Task: estimate the r2SCAN on HSE06 geometries result for a Mg_Al-S_N pair in 2H-AlN (charge +1, spin 1/2, about Cs symmetry, nucleus: Al with 4 N at 1.87 to 1.90 Å, 1.9 Å from the atom with the most spin, mean of 2 alike) (remark: the sign means little, as η is near 1).
Answer: e²qQ/h of ²⁷Al 3.65 MHz